| Formula | Symmetry | Case | Functional | Remark | Result |
|---|---|---|---|---|---|
| monoclinic NaSO2Br | P2_1/m | - | HSE06 | doubtful: it includes the strain energy of another functional's geometry | E_f -1.3 eV atom⁻¹ |
| (100)-oriented monoclinic CaNi3Sb2 surface | C2/m | 14.2 Å film | PBEsol | - | specific surface energy 1.1 J m⁻² |
| monoclinic La3Mo2WN6 | C2/m | - | LAK | doubtful: it includes the strain energy of another functional's geometry | mixing energy relative to LaMoN2 and LaWN2 in the P4/mmm structure -8.002 meV/atom |
| orthorhombic Y5InGa2 | Fmmm | - | HSEsol | - | electronic density of states near the Fermi level (within about 0.4 eV) 0.636 states/eV per atom |
| PtOF2 | - | 2D slab | HSE06 | - | calculated largest gap near EF 2.472 eV; calculated energy gap between occupied and unoccupied states 2.472 eV |
| (001)-oriented MnP-type RhSb surface | - | 12.6 Å film | PBEsol | - | work function 4.6 eV |
| trigonal In2Ga4N5As | P3 | neutral vacant N site (next to 4 Ga), 36-atom cell | r²SCAN | - | mean outward relaxation of the nearest neighbours around the defect 0.005 Å; largest displacement of a host atom 0.224 Å |
| α-Fe | - | substitutional Li dopant, 1 in 32 | PBEsol+DMFT | - | largest long-lived d-shell local moment in the paramagnetic state 1.956 Bohr magnetons; maximum equal-time d-shell moment 2.454 Bohr magnetons |
| Na3H2I | - | (100) surface slab, about 9 Å thick (on the ordered crystal's own axes), with Rb for the outermost Na | r²SCAN | - | IP 3.8 eV |
| Rb2ZnAsH | P21/m | Al substituting for Zn, 1 in 6 | HSE06 | - | calculated largest gap near EF 1.054 eV; calculated energy gap between occupied and unoccupied states 1.054 eV; total spin magnetic moment of the cell 1 Bohr magnetons; largest on-site spin moment 0.045 Bohr magnetons |
| (001)-oriented monoclinic Sc4FeTe surface | C2/c | 10.1 Å film | PBEsol | - | specific surface energy 1.4 J m⁻² |
| Nb3S4 | P63/m | Ru substituting for Nb, 1 in 12 | r²SCAN | - | electronic density of states near the Fermi level (within about 0.4 eV) 0.351 states/eV per atom |
| (11-20)-oriented trigonal In2Ga2PSb3 surface | P3m1 | 10.8 Å film | r²SCAN | - | conduction band minimum below the vacuum level 3.8 eV |
| rhombohedral Al3B2N5 | R3m | neutral vacant N site (site 2 of 5), 40-atom cell | HSE06 | doubtful | total spin magnetic moment of the cell 0.500 Bohr magnetons; largest on-site spin moment 0.073 Bohr magnetons |
| tetragonal Pt8Ni | I4/mmm | - | optB88-vdW | - | electronic density of states near the Fermi level (within about 0.2 eV) 1.651 states/eV per atom; spin polarization near the Fermi level -29.32 %; largest on-site spin moment 0.818 Bohr magnetons |
| (010)-oriented orthorhombic Sc6Ir5Pt surface | Cmmm | 13.3 Å film | HSE06 | - | electronic density of states near the Fermi level (within about 0.2 eV) 0.509 states/eV per atom |